intermetallic Mn₆NiAl in Pm3̄, cubic by DFT-LDA -> magnetic moment 1.8 μB/atom